- IGZO in P2/m, vacancy–N defect pair (V_O–N_O), row-wise Ga–Zn order, spin-1/2 centre of charge 0, on the O site with bonds to 2 Ga and 2 Zn averaging 1.99 Å and the O site with bonds to 2 Ga and 2 Zn averaging 2.03 Å, symmetry close to C1: HSE06 (remark: this charge is never the stable one) total spin population on the Ga atoms 0.33 electrons, total spin population on the In atoms 0.02 electrons, total spin population on the N atoms 0.06 electrons, total spin population on the O atoms 0.35 electrons, total spin population on the Zn atoms 0.24 electrons
- gallium nitride, H–vacancy defect pair (H_i–V_N), q = +1, S = 1/2, approximate Cs symmetry: PBEsol on HSE06 geometries (remark: this charge is never the stable one) total spin population on the Ga atoms 0.50 electrons, total spin population on the H atoms 0.15 electrons, total spin population on the N atoms 0.35 electrons